DFT results

BaPbTi2O6 (Pmm2), -2% uniaxial strain along [001] by SevenNet-0 (machine-learned potential) (remark: doubtful: it relaxed to a cell whose proportions differ from the given one's by over 8%) -> energy relative to the unstrained cell 0.127 meV/atom, uniaxial stress, positive in tension -0.149 GPa
orthorhombic W<sub>2</sub>MoSi<sub>6</sub> (C222, #21), -0.5% biaxial strain parallel to (001) by DFT (PBEsol) -> energy relative to the unstrained cell 0.931 meV/atom, mean in-plane stress, positive in tension -2.275 GPa
monoclinic HfTi<sub>3</sub>O<sub>8</sub> (P2, #3), under uniaxial strain of -2% in the [001] direction by GFN1-xTB (tight binding) -> energy relative to the unstrained cell 2.348 meV/atom, uniaxial stress, positive in tension -3.937 GPa
stannite copper zinc tin selenide, -1.6% biaxial strain parallel to (110) by MACE-MPA-0 (machine-learned potential) -> energy relative to the unstrained cell 3.696 meV/atom, mean in-plane stress, positive in tension -1.556 GPa
1T-hafnium(IV) selenide (P-3m1, #164), +1% biaxial strain parallel to (0001) by MACE-MPA-0+D3(BJ) (machine-learned potential) -> energy relative to the unstrained cell 1.850 meV/atom, mean in-plane stress, positive in tension 1.210 GPa
Ga<sub>4</sub>SeS<sub>3</sub>, freestanding sheet, in-plane uniaxial ε = -0.8%, ⊥ shortest lattice translation by DFT-LDA -> energy relative to the unstrained cell 0.530 meV/atom, uniaxial stress, positive in tension -0.636 N/m, hole mass (harmonic mean over directions) 3.715 m_e
SrSnNbTiO6 (F-43m), +1.5% biaxial strain in the (001) plane, other dimensions held by PET-OMAD-S (machine-learned potential) -> energy relative to the unstrained cell 7.214 meV/atom, mean in-plane stress, positive in tension 5.954 GPa
rhombohedral GaBAsP (R3m, #160), under uniaxial strain of +0.75% in the [1-100] direction by DFT-LDA -> energy relative to the unstrained cell 0.539 meV/atom, uniaxial stress, positive in tension 1.402 GPa
orthorhombic W<sub>2</sub>MoO<sub>9</sub> (Cmmm, #65), +1% biaxial strain parallel to (001) by PET-MAD-S 1.6 (machine-learned potential) -> energy relative to the unstrained cell 3.909 meV/atom, mean in-plane stress, positive in tension 4.150 GPa
orthorhombic BaSrTiSnO<sub>6</sub> (Pmmm, #47), -1.2% biaxial strain parallel to (100) by PET-MAD-S 1.6 (machine-learned potential) -> energy relative to the unstrained cell 4.331 meV/atom, mean in-plane stress, positive in tension -4.540 GPa
rhombohedral Ge<sub>3</sub>Si<sub>2</sub> (R-3m, #166), (0001) biaxial strain, ε<sub>∥</sub> = +2.4%, ε<sub>⊥</sub> = 0 by PET-OMAD-S (machine-learned potential) -> energy relative to the unstrained cell 13.44 meV/atom, mean in-plane stress, positive in tension 3.980 GPa
OsSbSe (P21/c), +1.6% biaxial strain in the (001) plane by DFT (PBEsol) -> energy relative to the unstrained cell 10.11 meV/atom, mean in-plane stress, positive in tension 5.164 GPa
rhombohedral GaAlO<sub>3</sub> (R32, #155), (11-20) biaxial strain, ε<sub>∥</sub> = -3.6%, ε<sub>⊥</sub> = 0 by MACE-MPA-0 (machine-learned potential) -> energy relative to the unstrained cell 41.90 meV/atom, mean in-plane stress, positive in tension -21.68 GPa
cubic tetramanganese nitride (Pm-3m, #221), -2.4% biaxial strain parallel to (111) by PET-OMat-S (machine-learned potential) -> energy relative to the unstrained cell 16.69 meV/atom, mean in-plane stress, positive in tension -11.29 GPa
cubic perovskite BZO, +2% biaxial strain parallel to (111) by DFT (PBEsol) -> energy relative to the unstrained cell 10.91 meV/atom, mean in-plane stress, positive in tension 5.851 GPa
tetragonal CdHgSe<sub>2</sub> (P-4m2, #115), (001) biaxial strain, ε<sub>∥</sub> = +1%, ε<sub>⊥</sub> = 0 by WC -> energy relative to the unstrained cell 1.953 meV/atom, mean in-plane stress, positive in tension 1.043 GPa
CuAu-ordered GaAlN2 (P-4m2), +1% biaxial strain in the (001) plane by RPBE -> energy relative to the unstrained cell 1.791 meV/atom, mean in-plane stress, positive in tension 2.444 GPa
cubic cobalt rhodium oxide (Fd-3m, #227), -2% biaxial strain parallel to (001) by MACE-MPA-0 (machine-learned potential) -> energy relative to the unstrained cell 4.932 meV/atom, mean in-plane stress, positive in tension -3.576 GPa
tetragonal Fe<sub>4</sub>CoPt<sub>5</sub> (P4/mmm, #123), under uniaxial strain of -2.25% in the [100] direction, other dimensions fixed by PET-OMat-S (machine-learned potential) -> energy relative to the unstrained cell 12.31 meV/atom, uniaxial stress, positive in tension -14.19 GPa
monoclinic SnSiO<sub>4</sub> (C2, #5), under uniaxial strain of +1% in the [001] direction by DFT (PBEsol) -> energy relative to the unstrained cell 0.048 meV/atom, uniaxial stress, positive in tension 0.278 GPa
tetragonal YErV<sub>2</sub>O<sub>8</sub> (I-4, #82), -1.5% biaxial strain parallel to (001) by MACE-MPA-0+D3(BJ) (machine-learned potential) -> energy relative to the unstrained cell 4.669 meV/atom, mean in-plane stress, positive in tension -4.211 GPa
BiTeCl (P63mc), +1.5% uniaxial strain along [0001] by MACE-MPA-0+D3(BJ) (machine-learned potential) -> energy relative to the unstrained cell 0.521 meV/atom, uniaxial stress, positive in tension 0.340 GPa
FeCo2Ni (P4/mmm), -2% uniaxial strain along [100] by MEAM (force field) -> energy relative to the unstrained cell 2.480 meV/atom, uniaxial stress, positive in tension -3.488 GPa
rhombohedral SnSiC<sub>2</sub> (R3m, #160), +2.4% biaxial strain parallel to (0001) by DFT (PBEsol) -> energy relative to the unstrained cell 17.89 meV/atom, mean in-plane stress, positive in tension 8.852 GPa